At the GGA-PBEsol level, Sn replacing Ge in MnP-type PtGe (Pnma) (1 in 16) shows a substitution energy E_sub of 0.12 eV.